First-principles data

GW (G₀W₀@PBE) run on cubic gallium(III) nitride, (001) in-plane biaxial strain of +2.4%, no out-of-plane cell relaxation finished: computed band gap = 2.44 eV; vs lab value: unstrained GaN (cubic, F-43m): band gap 3.3 eV
PBE0 run on ScAu2FeO4 (C2/m) finished: net moment = 0.00 μB/atom
PET-OMat-S (machine-learned potential) run on AsGaInN (R3m) (remark: without LO-TO splitting) finished: top optical phonon = 490 cm-1
DFT (PBEsol) run on HfO₄Zr (I4̄m2), (001) in-plane biaxial strain of -1.5% finished: mean electron mass = 0.66 m_e
DFT (PBEsol) run on cubic perovskite strontium titanium oxide, +1.6% uniaxial deformation along [110] finished: energy relative to the unstrained cell = 2.605 meV/atom, uniaxial stress, positive in tension = 4.479 GPa
revTPSS run on O₃RuTi (Cc) finished: hole mass (harmonic mean over directions) = 1.983 m_e
DFT (PBE) run on CuPtTi (F4̄3m) (remark: doubtful: it includes the strain energy of another functional's geometry) finished: energy of formation = -0.10 eV/atom
DFT (PBE) run on SrHfO3 (Pm-3m), on the lattice of SrMoO3 finished: elastic Debye temperature = 562.3 K; vs lab value: unstrained SrHfO3 (orthorhombic perovskite, Pnma): Debye temperature 490 K (ceramic, from elastic constants, 91% dense, ultrasonic pulse-echo)